{"compound": "beryllium metaphosphate", "space_group": "Cc", "method": "DFT-r2SCAN", "ion-clamped dielectric constant": 2.09}
{"compound": "OsPS", "space_group": "P21/c", "method": "DFT-r2SCAN", "ion-clamped dielectric constant": 15.14, "lowest optic-mode frequency ω_opt,min [cm-1]": 148, "highest zone-centre phonon wavenumber with the longitudinal-optical (LO) correction [cm-1]": 513, "refractive index for light polarised along the slowest principal axis": 3.96, "average Born effective charge of Os [e]": -5.15}
{"compound": "BiTlCs2Cl6", "space_group": "R-3", "method": "DFT-r2SCAN", "ion-clamped dielectric constant": 3.45}
{"compound": "LiSrCO3F", "space_group": "P-6", "method": "DFT-r2SCAN", "ion-clamped dielectric constant": 2.51, "wavenumber of the lowest optical phonon at the Γ point [cm-1]": 114, "highest zone-centre phonon wavenumber with the longitudinal-optical (LO) correction [cm-1]": 1567, "mean wavenumber of the polar vibrational modes [cm-1]": 136}
{"compound": "YCa2AgS4", "space_group": "Cmmm", "method": "DFT-r2SCAN", "ion-clamped dielectric constant": 5.58, "lowest optic-mode frequency ω_opt,min [cm-1]": 16, "highest zone-centre phonon wavenumber with the longitudinal-optical (LO) correction [cm-1]": 336, "local-mode frequency of silver with the rest of the lattice clamped [cm-1]": 35}
{"compound": "NaMg4As3O12", "space_group": "I-42d", "method": "DFT-r2SCAN", "ion-clamped dielectric constant": 2.92, "wavenumber of the lowest optical phonon at the Γ point [cm-1]": 113, "highest zone-centre phonon wavenumber with the longitudinal-optical (LO) correction [cm-1]": 909, "mean wavenumber of the polar vibrational modes [cm-1]": 257}
{"compound": "Nb2LiNaO6", "space_group": "R3", "method": "DFT-r2SCAN", "ion-clamped dielectric constant": 4.77, "lowest optic-mode frequency ω_opt,min [cm-1]": 138, "highest zone-centre phonon wavenumber with the longitudinal-optical (LO) correction [cm-1]": 907, "width of the range with a negative dielectric constant within the 770–1250 cm⁻¹ window [cm-1]": 79}
{"compound": "tetragonal thallium indium ditelluride", "space_group": "I4/mcm", "method": "DFT-r2SCAN", "ion-clamped dielectric constant": 11.22}